Task: estimate the r²SCAN+rVV10 result for a surface Mo atom (bonded to O and 10 Mo, and to Cl of the adsorbate; 1.1 Å below the adsorbate-free surface's top heavy atom) beside intact adsorbed SiMe3Cl on Mo(110)-(2×1)-O (θ = 1/2, 3-fold hollow sites) (surface coverage 0.89 nm⁻²) (remark: at best metastable, as a reacted form is lower).
Answer: bond length d(Mo-O) 2.06 angstrom, smallest bonded Mo–Mo distance 2.60 angstrom, largest bond length d(Mo–Mo) 3.21 angstrom and molybdenum–chlorine bond distance to the adsorbate 2.82 angstrom